Task: estimate the optB86b-vdW on r2SCAN geometries result for La incorporated on the Os sublattice in OsAl [Pm-3m] (remark: not checked against measurements).
Answer: solution energy of La relative to bulk La and bulk Os 2.75 eV

Q: What does r2SCAN+rVV10 give for the reaction H2(g) + CH3* → H* + CH4(g) (exchange with a surface group; the molecule's H atom bonds to the surface group's C atom, and the rest of the molecule stays on the surface) at a surface In atom on otherwise clean (10-10)-oriented InN surface (N-H at a neighbouring site, 1.61 nm² periodic surface cell)?
A: The zero-point energy correction to the activation energy from the adsorbed state is -0.03 eV, the ZPE(TS) − ZPE(separated reactants) is 0.07 eV, the zero-point vibrational contribution to ΔE_ads in the pre-reaction state is 0.09 eV and the zero-point vibrational contribution to the energy of reaction, from isolated reactants to isolated products is 0.13 eV.

Q: What does PBEsol give for substitutional Ta on the Au site at the 1/2⟨110⟩ 60° dislocation in gold (Au) [Fm-3m] (b = 1/2⟨110⟩, ξ ∥ ⟨110⟩, (111) glide plane, defect repeated periodically every 8.7 Å along the line) (remark: the same calculation in r2SCAN missed its lab check in other metals; only the best place tried, as it's hardly bound or is repelled)?
A: The defect–dislocation interaction energy, with attraction counted as positive is -0.04 eV.

Task: estimate the DD-RSH-CAM result for Ba incorporated on the W sublattice in tungsten trioxide (WO3) [P2_1/c].
Answer: r_min(Ba–O), charge state q = 0 2.42 Å, off-center distance of the Ba dopant, charge state 0 0.95 Å, r_min(Ba–O), charge state q = -2 2.39 Å, off-center distance of the Ba dopant, charge state -2 0.65 Å, r_min(Ba–O), charge state q = -4 2.35 Å and off-center distance of the Ba dopant, charge state -4 0.49 Å

Task: estimate the RPBE//rev-vdW-DF2 result for SiH2I2 on PF3-covered, Si-terminated CoSi2(111) (PF3 coverage 1.8 nm⁻²) (1.12 nm² of surface per periodic cell) (remark: the same calculation in rev-vdW-DF2 missed its lab check on clean surfaces).
Answer: adsorption energy, with more negative values meaning stronger binding 0.25 eV and change in E_ads with respect to the pristine surface (positive = less strongly bound) 0.02 eV

Task: estimate the rev-vdW-DF2//r2SCAN+rVV10 result for the reaction HCl(g) → HCl(surface, split or whole) on hydroxylated bixbyite Y2O3(111), with 3.1 bridging OH per nm², after adsorbing 0.5 HCl per nm² (1.94 nm² cell) (remark: not checked against measurements).
Answer: average reaction energy from zero to this coverage -2.66 eV

Task: estimate the r2SCAN result for an O atom (bonded to 1 In and 2 Ga; 3.30 Å from the defect) at an O vacancy with one H 2.6 Å away (charge -1; as H on metal; the missing O was bonded to 3 In; the metals nearest to the vacant site are In at 1.7 Å, In at 1.8 Å, In at 2.3 Å, In at 3.1 Å and Ga at 3.4 Å) in amorphous multicomponent oxide with In, Ga and Zn cations in a mole ratio of 2:1:1 (remark: such values missed their lab check; a learned potential made the glass; it may ionize in a larger cell; metals trap two of the electrons, and in HSE06 such forms are almost never as stable as charge +1).
Answer: ¹⁷O quadrupolar coupling constant C_Q 4.50 MHz and electric-field-gradient (EFG) asymmetry η 0.54

Q: What does PBE0-D3(BJ)/SMD//B3LYP-D4 with 12 explicit outer waters give for the aqueous-phase conversion of [Bi(C6H6O7)(H2O)5]⁺ to [Bi(C6H5O7)(H2O)4] with release of H2O and H⁺ (ligand, in any protonation state: citrate) (remark: the same calculation in ωB97M-V/SMD missed its lab check; the method's mean absolute error on like measurements is 2.2 log units)?
A: The pKa (25 °C) is -1.8.

Task: estimate the r2SCAN with HSE06 band edges result for Pt on B's site in BN [F-43m] (remark: a charge may not be stable).
Answer: most positive stable charge 3 e and minimum stable charge state -3 e

Q: What does harmonic transition-state theory on RPBE//rev-vdW-DF2 give for CH3C* → CH2C* + H*, Al/Cu-terminated η2-CuAl(001), axes b < c < a?
A: The log10 of the forward rate coefficient in s⁻¹ at 200 °C is -1.1, the log10 of the forward rate coefficient in s⁻¹ at 300 °C is 1.2, the log10 of the forward rate coefficient in s⁻¹ at 400 °C is 2.9 and the lg(k_rev/s⁻¹) at 300 °C, site-normalised, unit coverages is 4.2.

Q: What does r2SCAN+rVV10 give for py adsorbed on a clean ruthenium (10-10) surface (py = pyridine) (associative (non-dissociative) adsorption at 1.09 nm⁻²)?
A: The deformation energy of the surface is 0.32 eV, the adsorbate deformation energy is 3.40 eV, the interaction energy of the strained adsorbate and surface in the distortion/interaction analysis is -6.98 eV and the nonlocal vdW term of the adsorption energy is -0.74 eV.

Task: estimate the DD-r2SCAN result for a defect pair of Cl incorporated on the C sublattice and Mg incorporated on the Si sublattice in 4H-silicon carbide [P6_3mc] (energetically preferred configuration in each charge state) (remark: not checked against measurements).
Answer: relaxation volume ΔV_rel of the -1 charge state, Fermi energy at the valence band edge 17.8 Å3, relaxation volume for q = -1, EF at the CBM 17.4 Å3, dΔE_f/dε for (001) in-plane biaxial strain (positive in tension), q = -1, εF = 0 at the VBM -450 meV/%, rate of change of the formation energy with uniaxial-stress tensile strain along [100], q = -1, Fermi energy at the valence band edge, lowest value over orientations -238 meV/% and formation energy change per unit tensile strain under [100] uniaxial stress, highest value over orientations, q = -1, EF at the valence band maximum -137 meV/%

Task: estimate the HSE06 result for a defect pair of S incorporated on the O sublattice and an interstitial H atom in m-hafnium oxide (3-coordinate O site, mean O–Hf bond length 2.08 Å, spin-only moments 1 μB (charge 0) and 0 μB (charge -1)) (remark: one charge is never the lowest (negative U)).
Answer: generalised configuration coordinate offset ΔQ between the 0 and -1 charge states 4.18 amu^½ Å and largest single-atom relaxation between charge states 0 and -1 0.58 Å

Task: estimate the r2SCAN+rVV10 result for an individual Pt adatom on a one-atom-thick Cu overlayer lattice-matched to its Pt(111) substrate (remark: the added element's arrangement is assumed).
Answer: energy cost of moving from the fcc to the hcp hollow 0.129 eV

Task: estimate the RPBE//rev-vdW-DF2 result for splitting of CH3OH* into CH3* and OH* on the (321) face of molybdenum with preadsorbed bromine at 6.3 × 10¹⁴ cm⁻² (1.11 nm² of surface per periodic cell) (remark: a structure isn't fully relaxed; the layer rearranges into a higher form than its reference, and a lower one may exist; a lower path, on which other bonds change too, may exist).
Answer: transition-state energy relative to the adsorbed reactant 0.90 eV, activation energy of the reverse reaction from the separately adsorbed products 2.16 eV and change in apparent activation energy relative to the clean surface, both measured from the gas phase 0.67 eV

Q: What does HSE06 give for an O atom (bonded to 1 Si at 1.62 Å and 2 In at 2.04 to 2.36 Å; 3.1 Å from the defect's centre; 0.5 Å into the amorphous InGaZnO4 from the interface) at an O vacancy with added 2 H (charge +2; 1.1 Å into the amorphous SiO2 from the interface) in a stack of amorphous SiO2 on an amorphous InGaZnO4 substrate (structural model 2) (remark: one small model of the interface)?
A: The O IAO charge (ground state) is -0.89 e.